Computed values

Q: What does r2SCAN give for rhombohedral LiSnS$_{2}$ (R-3m)?
A: The L* value is 59, the color coordinate a* is -5, the colour coordinate b* is -5 and the colour coordinate C* (CIELAB) is 7.

Q: What does r²SCAN+U+rVV10 give for triclinic NiRe$_{2}$O$_{8}$·4H$_{2}$O (P-1)?
A: The average electron effective mass is 3.70 m_0.